At the r²SCAN, for the best-conducting or the mean polarisation level, CsNb$_9$Se$_{18}$ (space group P$\bar{3}$m1) (wavelength: 555, thickness: 200) (remark: above a zero of ε1 at 0.26 eV that is too damped to count) shows a lowest plasmon excitation energy (polarization-averaged or polarized along the best-conducting direction) of 7.27 eV.

At the r²SCAN level, GaO$_2$Rb (space group P$\bar{6}$2c) shows a heat of formation of -1.99 eV/atom.

At the PBEsol, at 300 K with vibrations level, B$_2$MnMo (space group Amm2) shows a mean atomic volume at T = 300 K from the PBEsol functional with lattice vibrations of 9.33 Å3/atom.

According to r²SCAN, Ba$_2$O$_5$Tl$_2$ (space group Pnma) has a computed E$_{gap}$ of 0.77 eV.

At the r²SCAN level, fluorite-type lutetium dihydride shows a heat of formation of -0.76 eV/atom. In the lab, it shows a formation enthalpy of -49.5 kcal/mol, or -0.716 eV/atom (from dissociation pressures).

According to r²SCAN+rVV10, BiCsPd$_5$S$_2$ (space group Amm2) has a degree of current spin polarization (negative when minority-spin dominated) of 0.0 %, a Fermi velocity (RMS average) of 5.37 10⁵ m/s, a smallest unscreened plasma frequency for any polarisation direction of 0.23 eV, a ρ × λ of 21.8 10⁻¹⁶ Ω m², a ρ × λ (best axis) of 14.3 10⁻¹⁶ Ω m² and a ħω_p (largest principal component) of 4.41 eV.

At the r²SCAN level, AlPb$_3$Zr$_5$ (space group P6$_3$/mcm) shows a density of 9.15 g cm⁻³, a signed distance to the hull of all other phases (positive above) of -35 meV/atom, a cohesive energy E$_c$ of 4.95 eV/atom and a N(E$_F$) of 0.63 per eV per atom.

At the r²SCAN level, AlB2-type beryllium diboride shows a volume of 7.1 Å3/atom.